Computed values

BiInSb4Se6Te3, free-standing 2D crystal by r2SCAN meta-GGA (remark: doubtful) => ionization potential 5.6 eV